Computed values

[LC-ωPBE-D3(BJ)/SMD//B3LYP-D4 with no outer waters] aqueous conversion of [Ru(C2H5O7P2)(H2O)4] (octahedral, doublet, ligand bound by 2 phosphoryl O, protonated at alcohol O and phosphoryl O) to [Ru(C2H5O7P2)(H2O)4] (octahedral, doublet, ligand bound by 1 alcohol O and 1 phosphoryl O, protonated at phosphoryl O ×2), ligand, in any protonation state: 1-hydroxyethane-1,1-diphosphonate (remark: not checked against measurements): standard Gibbs energy difference (products − reactants) at 25 °C = 2.0 kJ mol⁻¹
[r2SCAN-D4/SMD//B3LYP-D4 with no outer waters] the aqueous conversion of [GeCl(H2O)2]⁺ (trigonal pyramidal, singlet) to [GeCl(H2O)4]⁺ (square pyramidal, singlet), balanced by liquid water (remark: not checked against measurements): standard Gibbs energy difference (products − reactants) at 25 °C = 19.2 kJ mol⁻¹
[LC-ωPBE-D3(BJ)/SMD//B3LYP-D4 with no outer waters] the aqueous conversion of [Zn(C7H6N2)(H2O)5]²⁺ (octahedral, singlet, ligand bound by 1 ring N, protonated at ring N) to [Zn(C7H6N2)(H2O)4]²⁺ (trigonal bipyramidal, singlet, ligand bound by 1 ring N, protonated at ring N), balanced by liquid water; ligand, in any protonation state: benzimidazole (remark: not checked against measurements): standard Gibbs energy difference (products − reactants) at 25 °C = 0.6 kJ mol⁻¹
[ωB97M-V/SMD//B3LYP-D4 with no outer waters] aqueous conversion of [Ba(H2PO4)(H2O)8]⁺ (tricapped trigonal prismatic, singlet, ligand bound by 1 phosphoryl O, protonated at phosphoryl O ×2) to [Ba(H2PO4)(H2O)7]⁺ (square antiprismatic, singlet, ligand bound by 1 phosphoryl O, protonated at phosphoryl O ×2), balanced by liquid water; ligand, in any protonation state: phosphate (remark: not checked against measurements): standard Gibbs energy difference (products − reactants) at 25 °C = -7.6 kJ mol⁻¹
[LC-ωPBE-D3(BJ)/SMD//B3LYP-D4 with no outer waters] aqueous conversion of [Co(NH3)2(OH)(H2O)3]⁺ (octahedral, quartet) to [Co(NH3)2(OH)(H2O)2]⁺ (trigonal bipyramidal, quartet), stoichiometry completed with H₂O(l) (remark: not checked against measurements): standard Gibbs energy difference (products − reactants) at 25 °C = -14.5 kJ mol⁻¹
[LC-ωPBE-D3(BJ)/SMD//B3LYP-D4 with no outer waters] aqueous conversion of [La(C3H2O4)(H2O)8]⁺ (capped square antiprismatic, singlet, ligand bound by 1 carboxyl O) to [La(C3H2O4)(H2O)6]⁺ (square antiprismatic, singlet, ligand bound by 2 carboxyl O), balanced by liquid water; ligand, in any protonation state: malonate (remark: not checked against measurements): standard Gibbs energy difference (products − reactants) at 25 °C = -17.7 kJ mol⁻¹
[LC-ωPBE-D3(BJ)/SMD//B3LYP-D4 with no outer waters] the aqueous conversion of [Co(SO3)(H2O)5] (octahedral, quartet, ligand bound by 1 O) to [Co(SO3)(H2O)4] (octahedral, quartet, ligand bound by 2 O), balanced by liquid water; ligand, in any protonation state: sulfite (remark: not checked against measurements): standard Gibbs energy difference (products − reactants) at 25 °C = -1.0 kJ mol⁻¹